Computed values

tetragonal (P42/nmc) ZrO2 with Ti on 12.5% of the cation sites, clamped to the polar phase's (001) plane at 0% biaxial strain, in its own lowest orientation, one quasi-random Zr28Ti4O64 cell; r2SCAN+rVV10 (remark: the tetragonal cell is distorted, and is tetragonal only on average); Ti effective coordination number 4.8; d_mean(Ti), bond length 1.915 Å; Zr effective coordination number 6.3; d_mean(Zr), bond length 2.132 Å; O effective coordination number 3.0; d_mean(O), bond length 2.097 Å
Ti-alloyed polar Pca2₁ ZrO2 with Ti on 6.25% of cation sites, in-plane lattice fixed to the polar phase's (001) plane at 0% biaxial strain, most stable orientation of this phase, one Zr30Ti2O64 special quasirandom structure; r2SCAN+rVV10; Ti effective coordination number 5.7; d_mean(Ti), bond length 2.004 Å; Zr effective coordination number 6.7; d_mean(Zr), bond length 2.143 Å; O effective coordination number 3.3; d_mean(O), bond length 2.131 Å
polar orthorhombic (Pca21) Hf0.5Zr0.5O2 with Ti on 6.25% of the cation sites, (111) film at -1% biaxial strain, one quasi-random Hf15Zr15Ti2O64 cell; r2SCAN+rVV10; Ti effective coordination number 6.1; d_mean(Ti), bond length 2.020 Å; Hf effective coordination number 6.8; d_mean(Hf), bond length 2.124 Å; Zr effective coordination number 6.8; d_mean(Zr), bond length 2.136 Å